Calculated properties

| crystal | case | method | remark | shortest adsorbate-surface W-W bond length [Å] | smallest bond length between W of the adsorbate and Si of the surface [Å] | smallest bond length between O of the adsorbate and Si of the surface [Å] | length of the longest W-Cl bond within the adsorbed species [Å] | length of the longest W-O bond within the adsorbed species [Å] |
|---|---|---|---|---|---|---|---|---|
| WO2Cl2 at Si-terminated WSi2(112) (tetragonal polymorph) precovered by 4.0 N(CH3)2 per nm² | 1.24 nm² cell | rev-vdW-DF2 | the surface itself rearranges; the layer rearranges into a higher form than its reference, and a lower one may exist | 2.52 | 2.69 | 1.68 | 2.33 | 1.98 |